Q: What does MS1 give for a neutral Au monovacancy in AuAlS2 (space group R-3m, rhombohedral) (64-atom cell, μ_i = μ_i(pure element)) (remark: doubtful: it includes the strain energy of another functional's geometry)?
A: The formation energy is 1.08 eV.

Q: What does GGA-PBEsol give for a neutral Rb-on-Ca antisite in Rb2CaMgBi2 (space group P-4m2, tetragonal) (24-atom cell, μ_i = μ_i(pure element))?
A: The formation energy is 2.51 eV.

Task: estimate the GGA-PBEsol result for a neutral Ru monovacancy (14-fold site) in Ru3GeSi2 (space group P4/mmm, tetragonal) (24-atom cell, μ_i = μ_i(pure element)).
Answer: formation energy 2.02 eV

Task: estimate the GGA-PBEsol result for a neutral Ba monovacancy in Ba4SrSn3O12 (space group Im-3m, cubic) (40-atom cell, μ_i = μ_i(pure element)).
Answer: formation energy 8.94 eV

Task: estimate the SCAN+rVV10 result for a neutral Sr-on-Nb antisite in Sr2FeNbO6 (space group P21/c) (40-atom cell, from the pure elements) (remark: not the ground state; doubtful: it includes the strain energy of another functional's geometry).
Answer: formation energy 5.68 eV

Q: What does OFR2 give for a neutral Al monovacancy (4-fold site) in LaGaAl3 (space group I4mm, tetragonal) (45-atom cell, μ_i = μ_i(pure element)) (remark: doubtful: it includes the strain energy of another functional's geometry)?
A: The formation energy is 0.81 eV.

Task: estimate the MS2 result for a neutral Rh monovacancy in RhAl3 (space group P42/mnm, tetragonal) (rhodium-rich, 32 atoms/cell) (remark: doubtful: it includes the strain energy of another functional's geometry).
Answer: formation energy 2.72 eV

Task: estimate the HSE06 result for a neutral N monovacancy (site 4 of 4) in Ga5N4As (space group R3m, rhombohedral) (30-atom cell, μ_i = μ_i(pure element)) (remark: doubtful: it includes the strain energy of another functional's geometry).
Answer: formation energy 1.70 eV

Q: What does GGA-PBEsol give for a neutral Ti monovacancy in CoTi2Si2 (space group P4/mbm, tetragonal) (30-atom cell, μ_i = μ_i(pure element))?
A: The formation energy is 3.34 eV.

Q: What does r²SCAN give for a neutral Ti vacancy (next to 4 Co, 4 Ru and 6 Ti) in Ti3MoRuCo (space group P4mm) (24-atom cell, from the pure elements)?
A: The formation energy is 3.38 eV.

Task: estimate the MACE-MPA-0+D3(BJ) (machine-learned potential) result for a neutral Cd monovacancy (site 4 of 5) in Cd5Zn2STe6 (space group P1, triclinic) (28-atom cell, μ_i = μ_i(pure element)).
Answer: formation energy 1.68 eV

Q: What does GGA-PBEsol give for a neutral Se vacancy (3-fold site) in Mo6SnSe8 (space group R-3) (30-atom cell, from the pure elements)?
A: The formation energy is 2.73 eV.

Task: estimate the GGA-PBEsol result for a neutral Pt vacancy in HfPt2O6 (space group P-31m) (27-atom cell, from the pure elements).
Answer: formation energy 3.98 eV

Q: What does MS-B86bl give for a neutral Ge monovacancy in Na6CdGe2 (space group C2/m, monoclinic) (36-atom cell, μ_i = μ_i(pure element)) (remark: doubtful: it includes the strain energy of another functional's geometry)?
A: The formation energy is 1.14 eV.

Q: What does r2SCAN+SOC give for a neutral W monovacancy (15-fold site) in V9W4 (space group R-3m, rhombohedral) (vanadium-rich, 52 atoms/cell) (remark: doubtful: it includes the strain energy of another functional's geometry)?
A: The formation energy is 5.02 eV.

Q: What does PET-MAD-S 1.6 (machine-learned potential) give for a neutral Lu monovacancy in Ra2LuMoO6 (space group Fm-3m, cubic) (40-atom cell, μ_i = μ_i(pure element))?
A: The formation energy is 4.45 eV.